| Formula | Symmetry | Method | Result |
|---|---|---|---|
| PaCsBr4 | C2/m, no. 12 | r2SCAN+rVV10 | electron mass (along c) 0.46 m_e; electron mass (along b) 2.2 m_e; electron mass (normal to the bc plane) 10 m_e |
| demicheleite-(Cl) (BiSCl) | - | r2SCAN+rVV10 | electron mass (along b) 0.31 m_e; electron mass (along c) 1.6 m_e; electron mass (along a) 1.7 m_e |
| Cs3HoSc2Te6 | C2/m | r2SCAN+rVV10 | electron mass (along a) 0.50 m_e; electron mass (along b) 0.50 m_e; electron mass (normal to the ab plane) 0.76 m_e |
| C24H20Br2N2O4 | P-1, no. 2 | r2SCAN+rVV10 | electron mass (at 16° from a) 2.4 m_e; electron mass (at 8° from [111]) 3.3 m_e; electron mass (at 26° from b) 8.9 m_e |
| AgHF5 | P-1, no. 2 | r2SCAN+rVV10 | electron mass (along a) 0.14 m_e; electron mass (at 18° from the normal to the ab plane) 25 m_e |
| InY3Rb4O8 | R-3m, no. 166 | r2SCAN | electron mass (in the ab plane) 0.34 m_e; electron mass (along c) 0.50 m_e |
| Cr10BaS16 | P-1, no. 2 | r2SCAN | electron mass (at 20° from [11−1]) 2.1 m_e; electron mass (at 12° from [1−11]) 2.5 m_e; electron mass (at 16° from [011]) 3.1 m_e |
| MgPb2Cs3Br9 | P-3m1, no. 164 | r2SCAN+rVV10 | electron mass (in the ab plane) 0.30 m_e; electron mass (along c) 0.63 m_e |
| MgFrBr3 | P6_3/mmc, no. 194 | r2SCAN+rVV10 | electron mass (in the ab plane) 0.30 m_e; electron mass (along c) 0.28 m_e |
| (NH4)2HPO3·H2O | P21/c | r2SCAN+rVV10 | electron mass (along a) 0.74 m_e; electron mass (normal to the ab plane) 1.0 m_e; electron mass (along b) 1.9 m_e |
| C12H22Si2 | P2_1/c, no. 14 | r2SCAN+rVV10 | electron mass (at 7° from the normal to the ab plane) 6.9 m_e; electron mass (along b) 8.3 m_e; electron mass (at 7° from a) 24 m_e |
| Ag3PS3 | C2/c | r2SCAN | electron mass (at 15° from a) 0.50 m_e; electron mass (at 15° from the normal to the ab plane) 0.85 m_e; electron mass (along b) 2.2 m_e |
| NiMn2Ti3P6O24 | R3, no. 146 | r2SCAN+U | electron mass (along c) 22 m_e |
| CaPS4 | P-1, no. 2 | r2SCAN+rVV10 | electron mass (at 21° from [011]) 1.0 m_e; electron mass (at 9° from [110]) 2.0 m_e; electron mass (at 13° from [1−11]) 9.1 m_e |
| Cs3NbBr7 | Cm | r2SCAN+rVV10 | electron mass (along b) 4.3 m_e; electron mass (along a) 4.7 m_e |
| CrKTeO6 | P312, no. 149 | r2SCAN | electron mass (in the ab plane) 34 m_e |